Computed values

compound, symmetry, system, functional, result
MoCrSi2, P2_1, -, LDA, DOS near E_F (about ±0.2 eV) 0.892 states/eV per atom
ordered NiS0.5Se0.5, P-6m2, "(11-20)-oriented surface, 3.6 Å slab", PBE, DOS near E_F (about ±0.2 eV) 1.094 states/eV per atom
Ti4Al2CN, P-3m1, -, PBE, DOS near E_F (about ±0.2 eV) 0.440 states/eV per atom
L12 HfIr3, -, -, r2SCAN, DOS near E_F (about ±0.2 eV) 0.620 states/eV per atom; mean Fermi speed 5.269 10⁵ m/s